DFT results

Formula & Space group & System & Functional & Remark & Result \\
\hline
Sc2IrAl & P4/mmm & - & PET-OMat-S (machine-learned potential) & without LO-TO splitting & top zone-centre optical mode 280 1/cm \\
PdPtSb2 & P-3m1, trigonal & Si_Sb, 1 out of 18 & SevenNet-l3i5 (machine-learned potential) & - & energy of substitution -0.53 eV \\
Cr2TiTa2C5 & R3m & Nb substituting for Ti, 1 in 4 & DFT-r2SCAN & not the ground state & lattice parameter a 3.110 angstrom; unit-cell edge length c 36.62 angstrom; average distance from the dopant site to its 6 nearest neighbors 2.207 angstrom; relative change in volume per atom 0.656 % \\
α-Na2UO4 & - & Ca_Na, 1 out of 8 & MACE-MPA-0 (machine-learned potential) & - & energy of substitution -2.75 eV \\